Calculations on SrAs2SeS3 (space group P1) with MACE-MPA-0 (machine-learned potential) yield a speed of sound (shear waves, polycrystal) of 1.698 km/s and a θD from elastic constants of 183.9 K.